First-principles data

Crystal & Symmetry & Case & Functional & Remark & Seebeck coefficient at 300 K and a carrier concentration of 1e+18 cm⁻³ [uV/K] & Seebeck coefficient at 300 K and a carrier concentration of 1e+19 cm⁻³ [uV/K] & Seebeck coefficient at 300 K and a carrier concentration of 1e+20 cm⁻³ [uV/K] & Seebeck coefficient at 300 K and a carrier concentration of 1e+21 cm⁻³ [uV/K] \\
\hline
ZrGeTe & P4/nmm & holes & r2SCAN + spin-orbit coupling & The undoped crystal's own electrons and holes change the coefficient by 10 μV/K or more up to 10²¹ per cm³ at 300 K, up to 10²¹ at 600 K and up to 10²¹ at 900 K, and the second set's often at heavier doping and lower temperature too. Those values, of which some even have their sign reversed, hang on the overlap, and on giving electrons and holes the same relaxation time. r2SCAN can close a real gap. HSE06 gives these bands no gap & 0 & 0 & -1 & -7 \\
davidlloydite (Zn$_{3}$(AsO$_{4}$)$_{2}$·4H$_{2}$O) & - & p-type transport & HSE06 + spin-orbit coupling & The holes are so heavy that they may hop rather than move in bands, which the calculation assumes & 782 & 584 & 386 & 192 \\